Computed values

At the r2SCAN level, beta-Cr2N (P-31m) (remark: without LO-TO splitting) shows a highest optical phonon frequency at Γ of 671 cm⁻¹.
At the PET-MAD-S 1.6 (machine-learned potential) level, TlCdPSe (R3m) (remark: without LO-TO splitting) shows a highest optical phonon frequency at Γ of 277 cm⁻¹.
According to PET-OMAD-S (machine-learned potential), BaNiS3 (P63/mmc) (remark: without LO-TO splitting) has a highest optical phonon frequency at Γ of 339 cm⁻¹.
At the PBEsol level, ScS2 (C2/m) (in the unit cell of LuS2) (remark: without LO-TO splitting) shows a highest optical phonon frequency at Γ of 475 cm⁻¹.
According to EAM (force field), NiAu3 (P4/mmm) (remark: without LO-TO splitting) has a highest optical phonon frequency at Γ of 194 cm⁻¹.
According to HSE06, AgIn3As2S2 (P-4m2) (at 3 GPa) (remark: without LO-TO splitting) has a highest optical phonon frequency at Γ of 308 cm⁻¹.
According to PBEsol, ZrBaAsPO8 (Cm) ((001) in-plane biaxial strain of -0.8%) (remark: without LO-TO splitting) has a highest optical phonon frequency at Γ of 1125 cm⁻¹.
According to HISS, ZnGa2SiAs4 (I-42m) (-2% biaxial strain in the (100) plane) (remark: without LO-TO splitting) has a highest optical phonon frequency at Γ of 423 cm⁻¹.
According to BEEF-vdW, La2PtTe (R-3m) (remark: without LO-TO splitting) has a highest optical phonon frequency at Γ of 133 cm⁻¹.
According to MACE-MPA-0 (machine-learned potential), MoTa4 (R-3m) (remark: without LO-TO splitting) has a highest optical phonon frequency at Γ of 177 cm⁻¹.
At the HSE06 level, Pd2PtZr (P4/mmm) (remark: without LO-TO splitting) shows a highest optical phonon frequency at Γ of 196 cm⁻¹.
According to SevenNet-l3i5 (machine-learned potential), ZnCdMnO3 (P-3m1) (remark: not the ground state; without LO-TO splitting) has a highest optical phonon frequency at Γ of 448 cm⁻¹.
At the PET-MAD-S 1.6+D3(BJ) (machine-learned potential) level, HgZn2SeTe2 (Imm2) (+1% uniaxial strain along [010]) (remark: without LO-TO splitting) shows a highest optical phonon frequency at Γ of 199 cm⁻¹.
At the PBEsol level, Sr2AuO2F (R-3m) (remark: without LO-TO splitting) shows a highest optical phonon frequency at Γ of 603 cm⁻¹.
According to r2SCAN, Al3RhS6 (R-3) ([0001] axis strained by +1.6%, remaining dimensions unchanged) (remark: without LO-TO splitting) has a highest optical phonon frequency at Γ of 391 cm⁻¹.
According to PET-OMat-S+D3(BJ) (machine-learned potential), ordered AuIn0.5Ga0.5Se2 (I-4) (remark: without LO-TO splitting) has a highest optical phonon frequency at Γ of 226 cm⁻¹.
At the HSE06+D3 level, HgAlSF (P3m1) (remark: without LO-TO splitting) shows a highest optical phonon frequency at Γ of 874 cm⁻¹.
According to PET-MAD-S 1.6 (machine-learned potential), TiSi4C5 (P3m1) (remark: without LO-TO splitting) has a highest optical phonon frequency at Γ of 900 cm⁻¹.
According to r2SCAN, K3SH (Pm-3m) (remark: without LO-TO splitting) has a highest optical phonon frequency at Γ of 855 cm⁻¹.
At the PBEsol level, Cd2SrN2 (P-3m1) (remark: without LO-TO splitting) shows a highest optical phonon frequency at Γ of 357 cm⁻¹.
According to r2SCAN, MgCd2S2Te (Imm2) (remark: without LO-TO splitting) has a highest optical phonon frequency at Γ of 342 cm⁻¹.
At the r2SCAN level, Al2GaLuS6 (R3m) (remark: without LO-TO splitting) shows a highest optical phonon frequency at Γ of 540 cm⁻¹.
At the MACE-MPA-0 (machine-learned potential) level, SrLaIr (Cmcm) (remark: without LO-TO splitting) shows a highest optical phonon frequency at Γ of 128 cm⁻¹.
According to PET-OMat-S (machine-learned potential), ordered Mg0.4Cd0.2Zn0.4Se (R3m) (remark: without LO-TO splitting) has a highest optical phonon frequency at Γ of 311 cm⁻¹.
At the vdW-DF3-opt1 level, GePb2Te3 (P-3m1) (at 6 GPa) (remark: without LO-TO splitting) shows a highest optical phonon frequency at Γ of 154 cm⁻¹.
At the EAM (force field) level, MoCuAl4 (I4/mmm) (remark: without LO-TO splitting) shows a highest optical phonon frequency at Γ of 294 cm⁻¹.
At the PBEsol level, Co3Ni (Pm-3m) (at 1.5 GPa) (remark: without LO-TO splitting) shows a highest optical phonon frequency at Γ of 264 cm⁻¹.
According to PBEsol, Al2BPAs2 (P3m1) (at 6 GPa) (remark: without LO-TO splitting) has a highest optical phonon frequency at Γ of 669 cm⁻¹.
At the vdW-DF2 level, Sn2Ca (P-3m1) (remark: without LO-TO splitting) shows a highest optical phonon frequency at Γ of 135 cm⁻¹.
At the r2SCAN level, La3P2Se (Immm) (remark: without LO-TO splitting) shows a highest optical phonon frequency at Γ of 257 cm⁻¹.
According to MACE-MPA-0 (machine-learned potential), NaBiHf2O6 (R3) (remark: without LO-TO splitting) has a highest optical phonon frequency at Γ of 756 cm⁻¹.
According to PBEsol, InLuTe2 (R3m) (remark: without LO-TO splitting) has a highest optical phonon frequency at Γ of 142 cm⁻¹.